DFT results

Li2MnF6 (space group P-31c), +1.5% uniaxial strain along [0001]
functional: DFT (PBE)
magnetization M: 0.33 μB per atom

Ag1 Al1 Gd1 (space group P21/m)
functional: PBE+U
magnetization M: 0.00 μB per atom

CeYNi6B4 (space group P6/mmm)
functional: DFT (PBEsol)
magnetization M: 0.06 μB per atom

Ba1 Ni10 Zr1 (space group P6/mmm)
functional: DFT (PBE)
magnetization M: 0.26 μB per atom

Fe6CoPt (space group P4/mmm), +1% biaxial strain in the (001) plane
functional: DFT (PBE)
magnetization M: 2.29 μB per atom

Co2 Ni1 Pt1 (space group P4/mmm)
functional: DFT-LDA
magnetization M: 1.16 μB per atom

Cr1 O8 V3 (space group Cmmm), (001)-plane biaxial strain: +1%
functional: HSE06 hybrid DFT
magnetization M: 0.42 μB per atom

Ge4 Sn1 V3 (space group P-43m)
functional: r2SCAN meta-GGA
magnetization M: 0.37 μB per atom

ordered MoVS3.5Se0.5 (space group Pm)
functional: DFT-LDA
magnetization M: 0.00 μB per atom

Ca2 Ni3 O8 V1 (space group P2/c)
functional: r2SCAN meta-GGA
magnetization M: 0.36 μB per atom

B1 C1 Co1 (space group P-6m2), pressurized to 6 GPa
functional: WC
magnetization M: 0.52 μB per atom

Mn5 Si6 Zr5 (space group P31m)
functional: r2SCAN meta-GGA
magnetization M: 0.83 μB per atom